DFT (PBEsol) run on ordered Mg0.5Zn0.5O, slab cut parallel to the (110) plane, ≈8-Å-thick layer, film plane {100} in the underlying cubic frame finished: lattice constant a = 4.238 Å, lattice constant b = 4.248 Å, mean distance to the nearest neighbour = 2.109 Å, height between the outermost atoms = 6.488 Å
DFT-LDA run on A15 SnTa3, In at the Sn position (InSn), 12.5% In substitution (remark: doubtful) finished: density of states within about 0.4 eV of the Fermi level = 0.964 states/eV per atom